First-principles data

Calculations on copper nickel oxide (CuNi2O3) (Ama2, No. 40) with HSE06 yield a calculated band gap of 2.83 eV.
With r2SCAN, we obtain for manganese cobalt germanide (Mn3Co4Ge) (P4/mmm, No. 123) a G of 119 GPa and an elastic modulus of 300 GPa.
Calculations on Ta12W12Os5Au3 intermetallic (Im-3, No. 204) with r2SCAN yield a density of 18.65 g/cm^3, an energy relative to competing phases of 191 meV atom⁻¹, an E_coh per atom of 7.62 eV/atom and a density of states at the Fermi energy of 0.77 per eV per atom.
With r2SCAN+U, we obtain for BaNi(SeO3)2 (R-3, No. 148) a bulk modulus of 67 GPa.
With r2SCAN+U+rVV10, we obtain for manganese tin vanadium oxide (MnSnVO6) (P2_1/c, No. 14) a density of 5.59 g/cm^3 and an energy relative to competing phases of 56 meV atom⁻¹.
With r2SCANh, we obtain for calcium samarium oxide (CaSm2O4) (Pbam, No. 55) a volume of 14.5 Å^3/atom.
Calculations on Sc2O3 (R-3) with r2SCAN yield a total magnetic moment per atom of 0.00 μ_B/atom.
With r2SCAN, we obtain for copper niobium oxide (Cu3Nb2O6) (P6/mmm, No. 191) (non-spin-polarized) a ΔE_f of -1.84 eV/atom.